We ran hybrid DFT (HSE06) on a nitrogen substitutional on oxygen complexed with a silicon substitutional on indium (NO–SiIn) in bixbyite In2O3 (charge +1, spin 1/2, on the In site with 6 O at a mean 2.19 Å, about C1 symmetry, nucleus: In with 5 O at 2.13 to 2.40 Å and 1 N at 2.14 Å, 2.14 Å from the atom with the most spin) (remark: this charge is never the stable one; the isotropic part lacks core polarization) and found that its indium-115 isotropic HFC constant is -206 MHz and its axial component of the ¹¹⁵In hyperfine tensor, (A∥ − a_iso)/2 is -4.23 MHz. When an aluminum substitutional on gallium complexed with a native oxygen interstitial (Al_Ga–O_i) in monoclinic InGaZnO4 (No. 10) (Ga and Zn ordered in rows, charge +1, spin 1/2, about Cs symmetry, nucleus: In with 6 O at 2.09 to 2.27 Å, 3.01 Å from the atom with the most spin, mean of 2 alike) is calculated with PBEsol on HSE06 geometries (remark: the isotropic part lacks core polarization), the indium-115 isotropic HFC constant is -48.4 MHz and the axial component of the ¹¹⁵In hyperfine tensor, (A∥ − a_iso)/2 is 5.98 MHz.